Simulation summary

| Formula | Space group | System | Theory | Remark | Result |
|---|---|---|---|---|---|
| In5AsSb4 | Cm | neutral In vacancy (site 2 of 5), 30-atom cell, from the pure elements | r²SCAN+D3(BJ)-ATM+SOC | doubtful: it includes the strain energy of another functional's geometry | defect formation energy 2.83 eV |
| VTe$_2$H | R3m | sheet, thickness of 2 layers | HISS | doubtful | direction-averaged hole mass m$_h$ (harmonic mean) 0.328 m0 |
| LaYBi | I4/mmm | - | PBEsol | - | D(E) averaged from about 0.2 eV below to about 0.2 eV above E$_F$ 1.040 states/eV per atom; VRH shear modulus G 35.87 GPa; Young's modulus E in the Hill approximation 88.90 GPa; elastic stiffness constant C$_{11}$ 91.38 GPa; elastic stiffness constant C$_{12}$ 30.79 GPa; elastic stiffness constant C$_{13}$ 36.90 GPa |
| UIrGa$_5$ | P4/mmm | silicon substituting for gallium (Si$_{Ga}$) (12-fold site), substitution level 1/20 | MACE-MPA-0 (machine-learned potential) | - | substitution energy E$_{sub}$ 0.20 eV |